Computed values

When Ga<sub>3</sub>LaSr in Cmcm, no. 63 is calculated with r2SCAN, the elastic stiffness constant C<sub>11</sub> is 85.9 GPa, the elastic stiffness constant C<sub>12</sub> is 26.3 GPa, the elastic stiffness constant C<sub>13</sub> is 25.0 GPa, the elastic stiffness constant C<sub>22</sub> is 73.6 GPa, the elastic stiffness constant C<sub>23</sub> is 25.2 GPa and the elastic stiffness constant C<sub>33</sub> is 123 GPa.